NHNH adsorbed on Ru(10-15) by RPBE//rev-vdW-DF2 (remark: the same calculation in rev-vdW-DF2 missed its lab check) → binding energy to the surface (negative if bound) -2.08 eV, formation energy referenced to gas-phase NH3 and H2 1.17 eV
vacuum-separated ZrO2 (110) slab containing 8 cation planes and constructed from the non-centrosymmetric orthorhombic structure (space group Pca2_1), polarization along c, H2O adsorbed on both sides, 2 per side per 37 Å² surface cell by r²SCAN+rVV10 (remark: not checked against measurements) → cation layer 1–2 spacing change vs. bulk (layer 1 at surface, avg. of both sides) 0.1 %, cation layer 2–3 spacing change vs. bulk (layer 1 at surface, avg. of both sides) -0.6 %, cation layer 3–4 spacing change vs. bulk (layer 1 at surface, avg. of both sides) 1.0 %, cation layer 4–5 spacing change vs. bulk (layer 1 at surface, avg. of both sides) -0.5 %